First-principles data

Compound, Symmetry, Case, Method, Result
GeSn2N4, P21/m, -, GGA-PBEsol, density ρ 5.727 g/cm³; ⟨d_NN⟩ 1.923 Å; length of lattice vector a 8.523 Å; b-axis lattice constant 3.309 Å; c-axis lattice parameter 8.610 Å; lattice parameter β (conventional cell) 119.1 deg
AlInAsSb, Pmm2, +1.5% biaxial strain in the (100) plane, GGA-PBE, atomic volume 30 Å³/atom
CrInF4, P-43m, -, LDA+U, net spin moment 0.5 Bohr magnetons per atom
Ni7PtSi8, Cm, -, rev-vdW-DF2, calculated VBM–CBM gap 0.0 eV
Mg3MnV8O16, Cm, -, PBE+U, formation energy from the elements -2.7 eV atom⁻¹
CaC2-type LaC2, -, -, SCAN, electronic density of states near the Fermi level (within about 0.2 eV) 0.325 states/eV per atom; average Fermi velocity 7.634 10⁵ m/s
CdAs2O6, P-31m, -, GGA-PBE, conduction-band effective mass 0.24 m₀
ordered TiGa0.25Al0.75, Pmmm, +1% biaxial strain in the (010) plane, LDA, N(E_F) 0.861 states/eV per atom